Simulation summary

According to TM, an In<sub>Sn</sub> center in MgAg<sub>2</sub>Sn (space group P4/mmm, tetragonal) (on 1 of 8 sublattice sites) has a density of states within about 0.4 eV of the Fermi level of 0.294 states/eV per atom.
According to MS0, a neutral V<sub>Pd</sub> center (site 2 of 2) in ZrPd<sub>3</sub> (space group I4/mmm, tetragonal) (32-atom supercell) has a density of states within about 0.4 eV of the Fermi level of 0.465 states/eV per atom.
According to DFT (LDA), YFeRuAsP (space group C2) has a density of states within about 0.4 eV of the Fermi level of 0.509 states/eV per atom.
At the vdW-DF3-opt2 level, Ti<sub>4</sub>MoBi (space group C2/m, monoclinic) shows a density of states within about 0.4 eV of the Fermi level of 0.912 states/eV per atom.
According to rev-vdW-DF2, a neutral V<sub>Pd</sub> center in Pd<sub>2</sub>Se<sub>3</sub> (space group R-3c, rhombohedral) (30-atom supercell) has a density of states within about 0.4 eV of the Fermi level of 0.518 states/eV per atom.
At the DFT (LDA) level, a Fe<sub>Ti</sub> center in Ti<sub>2</sub>InN (space group P6<sub>3</sub>/mmc, hexagonal) (on 1 of 16 sublattice sites) shows a density of states within about 0.4 eV of the Fermi level of 0.558 states/eV per atom, a spin polarisation near the Fermi level of -6.25 %, a net spin moment of the cell of 2.608 μB and a largest spin moment on one atom of 2.298 μB.
According to hybrid DFT (HSE06), FeAlGe (space group P4<sub>2</sub>/mmc, tetragonal) has a density of states within about 0.4 eV of the Fermi level of 0.383 states/eV per atom.
According to HLE17, an Au<sub>Pd</sub> center (site 2 of 2) in D022 TaPd<sub>3</sub> (on 1 of 27 sublattice sites) has a density of states within about 0.4 eV of the Fermi level of 0.530 states/eV per atom.
At the BEEF-vdW level, N substituting for O (site 6 of 8) in Hf2WTiO8 (space group Pm) (1 in 16) shows a density of states within about 0.4 eV of the Fermi level of 0.379 states/eV per atom, a spin polarisation near the Fermi level of 28.01 %, a net spin moment of the cell of 1.013 μB and a largest spin moment on one atom of 0.316 μB.
According to DFT (PBEsol), a neutral V<sub>Nb</sub> center in Nb<sub>3</sub>C<sub>2</sub> (space group R-3c, rhombohedral) (40-atom supercell) has a density of states within about 0.4 eV of the Fermi level of 0.424 states/eV per atom.
According to DFT (LDA), a S<sub>Te</sub> center in 1T-PdTe<sub>2</sub> (on 1 of 36 sublattice sites) has a density of states within about 0.4 eV of the Fermi level of 0.499 states/eV per atom.
According to DFT (r2SCAN), a neutral La vacancy in LaTa2Ir2 (space group I4/mmm) (25-atom cell) has a density of states within about 0.4 eV of the Fermi level of 0.602 states/eV per atom.
According to DFT (PBEsol), a Ta<sub>Nb</sub> center in LaNb<sub>2</sub>Al<sub>4</sub> (space group I4/mmm, tetragonal) (on 1 of 8 sublattice sites) has a density of states within about 0.4 eV of the Fermi level of 0.699 states/eV per atom.
According to r2SCAN-L, Ti3Si5Ge (space group C2) has a density of states within about 0.4 eV of the Fermi level of 0.422 states/eV per atom.
According to DFT (r2SCAN), MoRu<sub>3</sub>Al<sub>2</sub> (space group P4/mmm, tetragonal) has a density of states within about 0.4 eV of the Fermi level of 0.583 states/eV per atom.
According to r2SCAN+SOC, Ag<sub>5</sub>Au<sub>3</sub>CuSn<sub>2</sub> (space group Cm, monoclinic) has a density of states within about 0.4 eV of the Fermi level of 0.318 states/eV per atom.
According to DFT (PBEsol), a Mn<sub>Cu</sub> center in Ti<sub>3</sub>Ru<sub>2</sub>Cu (space group P4/mmm, tetragonal) (on 1 of 4 sublattice sites) has a density of states within about 0.4 eV of the Fermi level of 0.603 states/eV per atom.
According to r2SCAN+D3(BJ)-ATM, IrPt<sub>2</sub>S<sub>6</sub> (space group C2/m, monoclinic) has a density of states within about 0.4 eV of the Fermi level of 0.431 states/eV per atom.
At the DFT (r2SCAN) level, a neutral V<sub>Si</sub> center (site 2 of 3) in Ca<sub>2</sub>TaPt<sub>3</sub>Si<sub>4</sub> (space group P-4m2, tetragonal) (40-atom supercell) shows a density of states within about 0.4 eV of the Fermi level of 0.436 states/eV per atom.
At the DFT (r2SCAN) level, La<sub>4</sub>Si<sub>3</sub> (space group I-43d, cubic) (remark: doubtful: the average over energy may be far from the value at the Fermi level itself, and can even change the other way) shows a density of states within about 0.4 eV of the Fermi level of 0.419 states/eV per atom.
At the hybrid DFT (HSE06) level, a Ga<sub>Ge</sub> center (next to 5 Ge, 1 Ta and 4 Ti) in Ti<sub>2</sub>TaGe<sub>6</sub> (space group C222, orthorhombic) (on 1 of 24 sublattice sites) shows a density of states within about 0.4 eV of the Fermi level of 0.289 states/eV per atom.
At the r2SCAN+SOC level, a Hf<sub>Y</sub> center in YZnNiGe<sub>2</sub> (space group I-4m2, tetragonal) (on 1 of 5 sublattice sites) shows a density of states within about 0.4 eV of the Fermi level of 0.229 states/eV per atom.
At the v2-sregTM level, a neutral Mg<sub>Ni</sub> center in MgNi<sub>4</sub>As<sub>2</sub> (space group P4<sub>2</sub>/mnm, tetragonal) (28-atom supercell) shows a density of states within about 0.4 eV of the Fermi level of 0.603 states/eV per atom.
At the DFT (r2SCAN) level, Co substituting for Pd in Ti6PdSb (space group Pm-3) (1 in 4) (remark: doubtful: the average over energy may be far from the value at the Fermi level itself, and can even change the other way) shows a density of states within about 0.4 eV of the Fermi level of 1.083 states/eV per atom.
According to optB86b-vdW, Hf substituting for Nb in Nb4N5 (space group I4/m) (25% Hf) has a density of states within about 0.4 eV of the Fermi level of 0.228 states/eV per atom.
At the r2SCAN+D4 level, a neutral Ag<sub>Ca</sub> center in CaMg<sub>2</sub>LaAg<sub>4</sub> (space group R-3m, rhombohedral) (32-atom supercell) shows a density of states within about 0.4 eV of the Fermi level of 0.512 states/eV per atom.
At the DFT (r2SCAN) level, a Hf<sub>Bi</sub> center in anti-ThCr2Si2-type La<sub>2</sub>BiO<sub>2</sub> (Hf doping level: 11.1%) shows a density of states within about 0.4 eV of the Fermi level of 0.236 states/eV per atom.
According to DFT (LDA), Ta<sub>5</sub>Nb<sub>3</sub>C<sub>2</sub>N<sub>2</sub> (space group P3m1, trigonal) has a density of states within about 0.4 eV of the Fermi level of 0.382 states/eV per atom.
At the DFT (PBEsol) level, a neutral V<sub>Ti</sub> center (site 5 of 5) in Ti<sub>5</sub>NbCN<sub>5</sub> (space group P3m1, trigonal) (48-atom supercell) shows a density of states within about 0.4 eV of the Fermi level of 0.346 states/eV per atom.
At the DFT (PBEsol) level, a neutral V<sub>As</sub> center (4-fold site) in Sr<sub>2</sub>Pd<sub>4</sub>GeAs<sub>3</sub> (space group P-4m2, tetragonal) (30-atom supercell) (remark: doubtful: it relaxed to a cell whose proportions differ from the given one's by over 8%) shows a density of states within about 0.4 eV of the Fermi level of 0.539 states/eV per atom.
At the HSEsol level, a neutral Pt<sub>Fe</sub> center (next to 4 Co and 10 Fe) in Fe<sub>9</sub>Co<sub>2</sub>Pt (space group P4/mmm, tetragonal) (24-atom supercell) shows a density of states within about 0.4 eV of the Fermi level of 0.318 states/eV per atom, a spin polarisation near the Fermi level of -32.10 %, a net spin moment of the cell of 59.28 μB and a largest spin moment on one atom of 3.213 μB.
At the DFT (PBEsol) level, a Cd<sub>Cu</sub> center (site 2 of 5) in Co<sub>3</sub>Ag<sub>4</sub>Cu<sub>5</sub> (space group P3m1, trigonal) (Cd doping level: 20%) shows a density of states within about 0.4 eV of the Fermi level of 0.597 states/eV per atom, a spin polarisation near the Fermi level of -49.38 % and a largest spin moment on one atom of 1.726 μB.